DFT results

| Compound | Symmetry | Case | Method | Remark | Result |
|---|---|---|---|---|---|
| phosphosilicate glass (P/Si molar ratio 0.125, simulated as Si32P4O74) | - | reaction Si-O + HF → Si-F + H-O of one molecule with one Si-O bond, post-reaction structure for one scissile bond (1.6 Å, chosen for a low TS), attacked Si center bound to 4 O, leaving-group O to 2 Si at 147° to the scissile bond | r2SCAN+rVV10 | the glass is a bond-switching model; the molecule splits at another bond first | d(Si–O) between the attacked and leaving atoms 2.98 Å; Si(attacked)–F(molecule) distance 1.58 Å; F–H distance (F from the molecule, H the transferred atom) 2.61 Å; d(O_leaving–H_transferred) 0.99 Å |
| Pd2Al3 | P-3m1, No. 164 | exchange of a host Pd atom with a neighboring Pd vacancy, migration path of 4.3 Å, initial-to-final site vector (0.33, 0.67, 0.69) in crystal coordinates | LAK + a wind-force scattering model | the same calculation in r2SCAN missed its lab check; its sign is often wrong in transition metals; the jump passes through an intermediate minimum | electron-wind coefficient K = Z*_wind ρ for current along the jump (negative for a push along the electron flow) -233 μΩ-cm |
| non-crystalline InGaZnO4 | - | Ga atom (bonded to 4 O; 3.18 Å from the defect) at an O vacancy (charge 0; the missing O was bonded to 1 Ga and 2 Zn; nearest metals Ga at 1.5 Å, Zn at 1.5 Å, Zn at 2.2 Å, Ga at 3.2 Å and Ga at 3.6 Å) | r²SCAN | such values missed their lab check; a learned potential made the glass | C_Q (e²qQ/h) of ⁷¹Ga -26.3 MHz; quadrupolar asymmetry parameter ηQ 0.34 |
| Ir(acac)(CO)2 on Ir(111) | - | acac: acetylacetonate | r2SCAN+rVV10//rev-vdW-DF2 | the same calculation in rev-vdW-DF2 missed its lab check | chemisorption or physisorption energy (negative if bound) -3.57 eV; ΔEf [Ir(s), CH4(g), H2O(g), H2(g) reference] 7.44 eV |
| solid-phase Hf(BH4)4 | - | molecular crystal (hypothetical), prototype: Zr analogue, space group: P-43m, f.u. per primitive cell: 1 | r2SCAN+rVV10//rev-vdW-DF2 | the same calculation in rev-vdW-DF2 missed its lab check on differences between like compounds; melting and decomposition are ignored; the crystal has an imaginary mode | base-10 logarithm of the vapor pressure in Pa at -25 °C 2.5; base-10 logarithm of the vapor pressure in Pa at 25 °C 4.3; base-10 logarithm of the vapor pressure in Pa at 75 °C 5.5; temperature at which the vapour pressure of the solid reaches 1 Torr 239 K |
| clean Si(001)-2×1 whose outermost atomic layer is Ge | - | reaction Al (adatom) + Ge (top layer) → Al (top layer) + Ge (adatom) (an adatom's exchange into the top layer), 2.36 nm² slab cell | r2SCAN+rVV10 | not checked against measurements | ΔE_rxn 0.16 eV |
| amorphous Si3N4 slab terminated by F (4.3 per nm²) and NH (4.3 per nm²) | - | reaction HfCp(NMe2)3 → Hf(C5H5)(NMe2)2* + NMe2* (opening one of the surface's Si-N bonds; HfCp(NMe2)3 = (cyclopentadienyl)tris(dimethylamido)hafnium), lateral cell area: 1.16 nm² | ωB97M-V//r2SCAN+rVV10 | r2SCAN+rVV10 missed its lab check on barriers; a higher saddle may lie on the way; crowded by its periodic images; its edge-sharing tetrahedra may be unusually reactive; one patch of a glass that a learned potential made; the adsorbed molecule has a nearly broken bond; the saddle covers only part of the step; the slab has a lower form | activation barrier from the adsorbed state 0.38 eV |
| WC | P-6m2, No. 187 | isolated [0001] nanowire with a diameter of 1.33 nm, made, W19C19 per period, 38 atoms in total | r²SCAN | partly reconstructed from the ideal cut; magnetic here, unlike the bulk, perhaps spuriously; functionals differ widely on its moments | density of states at the Fermi level 0.367 states/(eV atom) |